| formula | symmetry | case | functional | remark | result |
|---|---|---|---|---|---|
| the reaction Ta((CH3)3CN)(N(CH3)2)3(NH3)* → Ta((CH3)3CN)(N(CH3)2)2(NH3)* + N(CH3)2* on N-terminated ε-TaN(10-11) | - | - | r2SCAN+rVV10//rev-vdW-DF2 | this method puts whole depositions too far uphill; a pose with a barely broken bond is lower | Δ_rE for separately adsorbed species -2.33 eV |
| diamond cubic Si | Fd-3m | S on Si's site next to S on Si's site, net spin 0 μB at charge +2 and 1 μB at charge +1 | DD-r2SCAN | such values missed their lab check | relaxation energy in charge state +2, from the equilibrium geometry of charge state +1 0.02 eV; electron–phonon coupling strength (Huang–Rhys factor) in charge state +2, from the geometry of charge state +1 0.96; ħω_eff, charge state q = +2, along the +2/+1 configuration coordinate 25 meV; relaxation energy in charge state +1, from the equilibrium geometry of charge state +2 0.02 eV; electron–phonon coupling strength (Huang–Rhys factor) in charge state +1, from the geometry of charge state +2 0.94; ħω_eff, charge state q = +1, along the +2/+1 configuration coordinate 24 meV |
| gas-phase ligand-exchange reaction SiHF3 + BH3 → SiH2F2 + BH2F | - | - | transition-state theory with Eckart tunneling on ωB97M-V//ωB97X-D3(BJ) | not checked against measurements | base-10 logarithm of the limiting high-pressure rate constant k_∞ in cm³ molecule⁻¹ s⁻¹ at 100 °C -21.6; base-10 logarithm of the limiting high-pressure rate constant k_∞ in cm³ molecule⁻¹ s⁻¹ at 200 °C -19.8; base-10 logarithm of the limiting high-pressure rate constant k_∞ in cm³ molecule⁻¹ s⁻¹ at 300 °C -18.6; base-10 logarithm of the limiting high-pressure rate constant k_∞ in cm³ molecule⁻¹ s⁻¹ at 400 °C -17.8 |
| α-cristobalite SiO2(101) with 2.4 OSiMe3 and 2.4 OH per nm² | - | F atom (in F3S; bonded to S; F-S 1.73 Å; one of 2 alike) of reacted SF4 (split into CH3F3S (with CH3 from the slab, with no bond to the surface) and F (on Si)), coverage 0.61 per nm² | r2SCAN on r2SCAN+rVV10 geometries | one of several forms of this termination; other products may be lower | net Bader charge of the fluorine atom in the ground state -0.67 e; Bader charge of F with the core hole (hole charge included) 0.03 e; Bader electron gain ΔN of the adsorbate in response to core ionization (overestimates the transferred charge) 0.21; highest minus lowest initial-state F 1s core-level shift (CLS) among like atoms 0.08 eV |
| Ga-Zn-O in the amorphous phase (Ga:Zn at. ratio 1:1) | - | O atom (neighbours Ga at 1.83 Å (which has 4 O), Ga at 1.85 Å (4 O), Zn at 2.05 Å (4 O)), quenched sample no. 3, free of defects, convolved with a 1 eV broadening function, energies calibrated on the observed peak of ZnO | r2SCAN with a full core hole | such values missed their lab check; a learned potential made the glass | photon energy at which the O K-edge absorption cross section first reaches 0.25 Mb 532.69 eV; center of gravity of the O K-edge absorption from 528 to 548 eV 538.69 eV; oxygen K-shell absorption peak energy E_p (only peak) 535.1 eV |
| monoclinic (P21/c) HfO2 with Mg on 6.25% of the cation sites and W on 6.25% of the cation sites | - | stress-free, one quasi-random Hf28Mg2W2O64 cell | r2SCAN | not checked against measurements | pseudocubic lattice parameter, shortest axis 5.099 Å; intermediate pseudocubic lattice constant 5.157 Å; long-axis lattice parameter of the pseudocubic cell 5.283 Å |
| aqueous cleavage of the Ge-O bond of Ge(OH)3-OSiH3 (a cluster model of SiGe's oxide) by oxalic acid | - | 3 additional explicit water molecules, 1 M etchant, associative mechanism | PBE0-D3(BJ)/SMD//B3LYP-D4 | this method missed its lab check | relative Gibbs energy of the post-reaction complex (25 °C, separated reactants as zero) 15.4 kJ/mol |
| In-Ga-O in the amorphous phase (In:Ga at. ratio 3:1) | - | O atom (bonded to 3 In and 1 Ga; 2.19 Å from the defect) at interstitial H (charge -1; as a hydroxyl; nearest metals Ga at 2.4 Å, In at 2.6 Å, In at 2.7 Å, In at 2.8 Å and In at 2.9 Å) | r2SCAN | not checked against measurements; a learned potential made the glass; metals trap two of the electrons, and in HSE06 such forms are almost never as stable as charge +1; includes a lasting rearrangement of the glass; without the cell's charged background, about 0.2 eV higher per unit of positive charge; with the core hole its sign may differ | initial-state O 1s core-level binding energy shift relative to the O average in the defect-free film -0.50 eV; initial-state oxygen 1s core-electron binding energy minus that of the same atom without the defect -0.05 eV |
| Ga2O3 in the amorphous phase | - | Ga atom (with a share of the trapped electrons; neighbours O at 1.88, 1.94 and 1.94 Å; nearest metal Ga at 2.41 Å; 3.41 Å from the defect) at interstitial H (charge -1; as a hydroxyl; nearest metals Ga at 2.4 Å, Ga at 2.5 Å, Ga at 2.7 Å, Ga at 3.3 Å and Ga at 3.3 Å) | HSE06 on r2SCAN geometries | such values missed their lab check; a learned potential made the glass; metals trap two of the electrons; includes a lasting rearrangement of the glass | ⁷¹Ga quadrupolar coupling constant C_Q 27.1 MHz; EFG asymmetry parameter η 0.78 |
| MeOH adsorbed on fluorinated MgO(111), with 13.1 bridging F per nm² | - | adsorbed as the whole molecule, 1.09 per square nanometre | r2SCAN+rVV10 | - | net charge of the adsorbed species by Bader partitioning 0.01 e; adsorption-induced change in vacuum level, ΔE_vac -0.42 eV |
| hexagonal gallium mononitride | - | Li–Mg complex (Li_Ga–Mg_Ga), charge state -1, S = 1, approximately Cs symmetry | r2SCAN on HSE06 geometries | - | total spin-up minus spin-down population of the Ga atoms -0.04 electrons; total spin-up minus spin-down population of the Li atoms 0.06 electrons; total spin-up minus spin-down population of the Mg atoms 0.00 electrons; total spin-up minus spin-down population of the N atoms 1.98 electrons |
| Ga-Zn-O in the amorphous phase (Ga:Zn at. ratio 1:2) | - | Zn atom (bonded to 4 O; 3.02 Å from the defect) at interstitial H (charge +1; as a hydroxyl; nearest metals Zn at 2.2 Å, Ga at 2.5 Å, Zn at 2.5 Å, Zn at 2.9 Å and Ga at 3.0 Å) | r2SCAN | not checked against measurements; a learned potential made the glass; without the cell's charged background, about 0.2 eV higher per unit of positive charge; with the core hole its sign may differ | initial-state Zn 1s core-level binding energy shift relative to the Zn average in the defect-free film -0.05 eV; initial-state zinc 1s core-electron binding energy minus that of the same atom without the defect 0.12 eV |